Computed values

According to DFT-r2SCAN, Be17Y2 in R-3m has a V/N of 10.2 A^3/atom.
According to r²SCAN+rVV10, RbKBiBO6C in R-3m has a V/N of 14.7 A^3/atom.
At the r²SCAN+D4 level, HAs3O8 in P1 shows a V/N of 12.3 A^3/atom.
At the DFT-r2SCAN level, Ga2Rh3Nb in P4/mmm shows a V/N of 14.2 A^3/atom.
At the DFT (LDA) level, Ni3SiTe5 in P31m shows a V/N of 20.6 A^3/atom.
According to DFT-r2SCAN, Hf3Mg2Li2N6 in C2/m has a V/N of 11.4 A^3/atom.
At the DFT-r2SCAN level, TaCa2SbO7 in Imma shows a V/N of 12.8 A^3/atom.
According to DFT-r2SCAN, Mo4ErK5O16 in C2/c has a V/N of 16.6 A^3/atom.